DFT results

According to r2SCAN+rVV10, La3C2 [P-3m1] has a shear modulus of elasticity of 15.4 GPa, an elastic modulus (E) of 40.8 GPa, a Poisson's coefficient ν of 0.33, a volumetric mass density of 5.77 g/cm3, a bulk modulus B of 36.3 GPa and a universal anisotropy index A^U of 8.1. At the r2SCAN+rVV10 level, Y2FeB [R3m] shows a site-projected magnetic moment of Fe of 1.66 μ_B and a site-projected magnetic moment of B of -0.08 μ_B. According to r2SCAN, Ni2PtB [Cmcm] has a closest Ni–B contact distance of 2.02 angstrom and a closest Pt–B contact distance of 2.21 angstrom. At the r2SCAN+rVV10 shifted to the HSE06 gap level, CsTl2SbBr6 [R3] shows a long-wavelength refractive index of 2.06, a high-frequency dielectric constant ε∞ of 4.24, a RI at 589 nm of 2.18, a birefringence in the long-wavelength limit of 0.018, an optical anisotropy Δn (589 nm) of 0.021 and an Abbe no. of 12.